Computed values

At the GAM level, strontium aluminum niobate (Sr2AlNbO6) (P4/mmm, No. 123) (P4/mmm order with 33% unlike pairs) shows an energy relative to the Fm-3m order of 48.52 meV/atom. At the HSE06 level, Li2SnTe3 (Cc) shows a volume of 32.6 Å³ per atom. At the MACE-MPA-0 (machine-learned potential) level, NbVF6 (I4/mmm) shows a volume of 17.0 Å³ per atom. At the r2SCAN+D3(BJ) level, Bi2Sb2STe5 (P2/m) (+1% biaxial strain in the (001) plane) shows an energy relative to the unstrained cell of 1.456 meV/atom and a mean in-plane stress, positive in tension of 0.728 GPa.